Calculated properties

PET-OMat-S (machine-learned potential) run on Zn₂SbTi₃O₈ (R-3m) finished: volume = 12.0 A^3/atom
HSE06+D3 run on Sr₂TeI₂ (R-3m) finished: computed smallest direct gap = 4.169 eV, VRH shear modulus G = 7.07 GPa, Young's modulus (Voigt–Reuss–Hill average) = 17.91 GPa, C11 = 34.42 GPa, C12 = 8.93 GPa, C13 = 6.31 GPa
WC run on Nb2Mo2CN3 (P3m1), +2.4% uniaxial strain along [0001] finished: density of states within about 0.2 eV of the Fermi energy = 0.362 states/eV per atom
G0W0+BSE run on α-cristobalite germania (P4₁2₁2), uniaxially strained by -1.6% along [110] finished: binding energy of the lowest zero-momentum exciton = 0.829 eV, index of refraction at 589 nm (excitons included) = 1.732 [experiment: unstrained GeO2 (quartz, P3121): refractive index = 1.735]